According to DFT (PBE), Cs2PbGeI2Br4 (I4/mmm) (remark: doubtful: it includes the strain energy of another functional's geometry) has a mixing energy relative to Cs2PbGeI6 and Cs2PbGeBr6 in the Fm-3m structure of 2.893 meV/atom.
At the DFT (PBEsol) level, PbCs2GeI4Br2 (#139) (remark: doubtful: the cell and its end members may not have kept one structure) shows a mixing energy relative to Cs2PbGeI6 and Cs2PbGeBr6 in the Fm-3m structure of 4.060 meV/atom.